Calculated properties

NiCl2 in P21/c by r2SCAN+rVV10 -> mean distance from the Ni site to its 4 nearest neighbours 2.188 Å
NiMo2Si2 in C2/m by r²SCAN -> mean distance from the Ni site to its 4 nearest neighbours 2.205 Å
Sr3CaNi4O8 in Pm by r²SCAN -> mean distance from the Ni site to its 4 nearest neighbours 2.068 Å
NaNiO2 in P2/c by GGA-PBEsol -> mean distance from the Ni site to its 4 nearest neighbours 1.870 Å